Computed values

## adsorbate-free Ge(100) with buckled Ge-Ge dimers in a p(2×2) arrangement, O atom (bonded to H and C) of intact adsorbed acetic acid, coverage 0.78 per nm²
PBEsol ΔSCF on r2SCAN+rVV10 geometries results
remark: not checked against measurements; less sure, as electrons probably drifted into a level that the hole pulls down
ΔE_B(O 1s) referenced to gas-phase AcOH (O bonded to H and C): -1.33 eV

## amorphous InGaZnO4 (a-InGaZnO4), O atom (neighbours Ga at 1.88 Å (which has 4 O), Ga at 1.91 Å (4 O), Zn at 2.05 Å (4 O), Zn at 2.23 Å (4 O); 2.73 Å from the defect) at an O vacancy holding two H (charge 0; as two H on metals; the missing O was bonded to 2 Ga and 1 Zn; nearest metals Ga at 1.9 Å, Zn at 2.1 Å, Ga at 2.5 Å, Ga at 3.1 Å and Zn at 3.4 Å)
HSE06 ΔSCF on r2SCAN geometries results
remark: not checked against measurements; a learned potential made the glass
ΔBE(O 1s) relative to the O mean in the defect-free film: 1.26 eV

## hydroxylated anatase TiO2 (001) facet with 4.7 singly coordinated OH groups per nm², O atom (bonded to H and C, and to Ti of the surface) of intact adsorbed iPrOH, coverage 0.78 per nm²
r2SCAN ΔSCF on r2SCAN+rVV10 geometries results
remark: not checked against measurements; the real surface's full reconstruction is left out
core-level O 1s binding-energy shift (relative to O bonded to H and C in gaseous iPrOH): 0.32 eV
initial-state part of the O 1s shift (relative to O bonded to H and C in gaseous iPrOH): 2.25 eV
final-state (screening) part of the O 1s shift (relative to O bonded to H and C in gaseous iPrOH): -1.93 eV

## amorphous In-Ga-Zn oxide (In:Ga:Zn = 5:1:3), O atom (neighbours Ga at 1.86 Å (which has 4 O), Zn at 1.99 Å (4 O), In at 2.20 Å (6 O), In at 2.22 Å (5 O); 3.96 Å from the defect) at an O vacancy holding one H (charge +1; as H on metal; the missing O was bonded to 3 In and 1 Zn; nearest metals In at 2.0 Å, In at 2.2 Å, Zn at 2.2 Å, In at 2.7 Å and In at 3.5 Å)
LAK ΔSCF on r2SCAN geometries results
remark: not checked against measurements; a learned potential made the glass; without the cell's charged background, about 0.2 eV higher per unit of positive charge
ΔBE(O 1s) relative to the O mean in the defect-free film: 0.57 eV